Compound, Symmetry, Method, Result
CuGaMnO4, "P4122, tetragonal", r2SCAN+U, average Bader charge of Cu 0.86 e; average Bader charge of Mn 1.94 e; average Bader charge of Ga 1.98 e; average Bader charge of O -1.20 e
BiMnNbO5, "P-1, triclinic", r2SCAN+U, abs(CQ) for Mn 16.1 MHz; highest Mn NQR frequency 4.82 MHz; niobium electric field gradient (Vzz) 3.82 ×10²¹ V/m²; Nb-site field-gradient asymmetry parameter 0.49; abs(CQ) for Nb 29.6 MHz; highest Nb NQR frequency 4.83 MHz
Mg2Y2Zn15, "R-3m, rhombohedral", r2SCAN, unscreened free-carrier plasma energy ħω_p 4.33 eV; minimum unscreened plasma energy over polarizations 4.21 eV; lowest bulk plasmon energy 12.53 eV; localised surface plasmon Q factor (−ε1/ε2) for 633 nm light 0.04; solar absorptivity of the opaque material 33 %; visible light transmission (VLT) through a 10 nm film 12 %
CaPu(BO3)2, R-3, r2SCAN+U, volume magnetization μ0M 0.38 T